Compound, System, Functional, Remark, Result
a-As2Se3, "reaction Se-Se + H2O → Se-OH + H-Se of one molecule with one Se-Se bond, at one 2.36 Å bond picked for a low product, with the attacked Se bonded to 1 Se and 1 As, and the leaving Se to 1 Se and 1 As at an angle of 108° to the bond, in the product", r²SCAN+rVV10, a learned potential made the glass, Bader charge of the attacked Se 0.28 e; Bader charge of the leaving Se -0.10 e; Bader charge of the molecule's O -1.09 e; Bader charge of the transferred H -0.03 e
a-GeSe2, "reaction Se-Se + HCl → Se-Cl + H-Se of one molecule with one Se-Se bond, at one 2.35 Å bond picked as typical, with the attacked Se bonded to 1 Se and 1 Ge, and the leaving Se to 1 Se and 1 Ge at an angle of 99° to the bond, in the product", r²SCAN+rVV10, a learned potential made the glass, Bader charge of the attacked Se 0.01 e; Bader charge of the leaving Se -0.28 e; Bader charge of the molecule's Cl -0.36 e; Bader charge of the transferred H 0.06 e